First-principles data

With PET-OMat-S (machine-learned potential), we obtain for Sc2OsCu [P4/mmm, #123] a minimum optical phonon frequency ω_min at the Γ point (imaginary modes negative) of 118.2 cm^-1.
Calculations on Ti2Fe [I4/mmm, #139] with EAM (force field) (remark: doubtful: it relaxed to a cell whose proportions differ from the given one's by over 8%) yield a minimum optical phonon frequency ω_min at the Γ point (imaginary modes negative) of 212.5 cm^-1.
With PET-OMAD-S (machine-learned potential), we obtain for Ag2CdGeTe4 [I-42m] a minimum optical phonon frequency ω_min at the Γ point (imaginary modes negative) of 34.02 cm^-1.
With MACE-MPA-0 (machine-learned potential), we obtain for HfCr4Al3 [P4/mmm, #123] a minimum optical phonon frequency ω_min at the Γ point (imaginary modes negative) of 84.83 cm^-1.
With PET-OMAD-S (machine-learned potential), we obtain for Sr3PtAl2InGe2 [Amm2, #38] a minimum optical phonon frequency ω_min at the Γ point (imaginary modes negative) of 85.09 cm^-1.
Calculations on Ta4Ni [I4/m, #87] with MACE-MPA-0 (machine-learned potential) yield a minimum optical phonon frequency ω_min at the Γ point (imaginary modes negative) of 80.43 cm^-1.
Calculations on Fe2PtNi3 [P4/mmm, #123] with PET-OMat-S (machine-learned potential) yield a minimum optical phonon frequency ω_min at the Γ point (imaginary modes negative) of 81.00 cm^-1.
Calculations on PtMnO2 [R-3m, #166] with DFT-PBEsol (remark: doubtful) yield a minimum optical phonon frequency ω_min at the Γ point (imaginary modes negative) of 151.6 cm^-1.
Calculations on AgAu4InSn2 [Pmm2] with PET-MAD-S 1.6 (machine-learned potential) (remark: doubtful: it relaxed to a cell whose proportions differ from the given one's by over 8%) yield a minimum optical phonon frequency ω_min at the Γ point (imaginary modes negative) of -32.96 cm^-1.
With CHGNet 0.3.0 (machine-learned potential), we obtain for Ba3ScFe2O9 [P-3m1, #164] a minimum optical phonon frequency ω_min at the Γ point (imaginary modes negative) of -114.9 cm^-1.
With PET-OMAD-S (machine-learned potential), we obtain for LiVOsSn [F-43m] a minimum optical phonon frequency ω_min at the Γ point (imaginary modes negative) of 172.4 cm^-1.
Calculations on LaIrCu [Imma] with PET-MAD-S 1.6 (machine-learned potential) yield a minimum optical phonon frequency ω_min at the Γ point (imaginary modes negative) of 66.25 cm^-1.
Calculations on potassium hexafluoroaluminate (K3AlF6) [R-3, #148] with PBEsol+D3(BJ) yield a minimum optical phonon frequency ω_min at the Γ point (imaginary modes negative) of 50.86 cm^-1.
With PET-OMat-S (machine-learned potential), we obtain for Au3Sn [Fm-3m] a minimum optical phonon frequency ω_min at the Γ point (imaginary modes negative) of 68.06 cm^-1.
Calculations on ScInGa2Se6 [Imm2, #44] with MACE-MPA-0 (machine-learned potential) yield a minimum optical phonon frequency ω_min at the Γ point (imaginary modes negative) of -131.3 cm^-1.
With PET-MAD-S 1.6 (machine-learned potential), we obtain for ZnTiCl6 [R-3] a minimum optical phonon frequency ω_min at the Γ point (imaginary modes negative) of 27.20 cm^-1.
With MACE-MPA-0+D3(BJ) (machine-learned potential), we obtain for ordered Cd0.2Hg0.6Mg0.2Te [R3m, #160] a minimum optical phonon frequency ω_min at the Γ point (imaginary modes negative) of 17.03 cm^-1.
With PET-OMat-S (machine-learned potential), we obtain for ScTi3Si2 [Fmm2, #42] a minimum optical phonon frequency ω_min at the Γ point (imaginary modes negative) of 156.7 cm^-1.
Calculations on W3Cu2Al4 [C2/m, #12] with EAM (force field) yield a minimum optical phonon frequency ω_min at the Γ point (imaginary modes negative) of 40.07 cm^-1.
With PET-OMat-S (machine-learned potential), we obtain for Cu4RuAl5 [P4/mmm, #123] a minimum optical phonon frequency ω_min at the Γ point (imaginary modes negative) of 76.43 cm^-1.
With PET-OMat-S (machine-learned potential), we obtain for WTi5Al2 [P-4m2, #115] a minimum optical phonon frequency ω_min at the Γ point (imaginary modes negative) of 94.87 cm^-1.
Calculations on MgTi3C [Pm-3m, #221] with DFT-PBEsol yield a minimum optical phonon frequency ω_min at the Γ point (imaginary modes negative) of 216.2 cm^-1, a reflectance R at λ = 589 nm of 51.21 %, a n(589 nm) of 2.759, a 589 nm extinction coefficient of 2.914, a n(193 nm) of 1.517 and a 193 nm extinction coefficient of 2.258.
With DFT-PBEsol, we obtain for titanium orthosilicate (TiSiO4) [Pmmm, #47] a minimum optical phonon frequency ω_min at the Γ point (imaginary modes negative) of -128.4 cm^-1.
Calculations on FePt6Pd [Pmm2, #25] with EAM (force field) yield a minimum optical phonon frequency ω_min at the Γ point (imaginary modes negative) of 45.70 cm^-1.
With WC, we obtain for LiNbIrTl [F-43m, #216] a minimum optical phonon frequency ω_min at the Γ point (imaginary modes negative) of 146.8 cm^-1.
Calculations on Co7Ni [P-6m2, #187] with MACE-MPA-0 (machine-learned potential) yield a minimum optical phonon frequency ω_min at the Γ point (imaginary modes negative) of 124.3 cm^-1.
Calculations on RuRhPtAl [F-43m, #216] with PET-OMat-S (machine-learned potential) yield a minimum optical phonon frequency ω_min at the Γ point (imaginary modes negative) of 106.8 cm^-1.
With MACE-MPA-0 (machine-learned potential), we obtain for NbIr2Ni [Cmcm, #63] a minimum optical phonon frequency ω_min at the Γ point (imaginary modes negative) of 85.42 cm^-1.
With PET-OMat-S (machine-learned potential), we obtain for W5RuNi2 [P-4m2, #115] a minimum optical phonon frequency ω_min at the Γ point (imaginary modes negative) of 80.66 cm^-1.
Calculations on ZrRuCoIn [F-43m, #216] with DFT-HSE06 yield a minimum optical phonon frequency ω_min at the Γ point (imaginary modes negative) of 193.6 cm^-1.
With DFT-PBEsol, we obtain for MnNiSn [F-43m, #216] a minimum optical phonon frequency ω_min at the Γ point (imaginary modes negative) of 184.5 cm^-1.
With SevenNet-0 (machine-learned potential), we obtain for Y3PtZn2 [P-3m1, #164] a minimum optical phonon frequency ω_min at the Γ point (imaginary modes negative) of 58.01 cm^-1.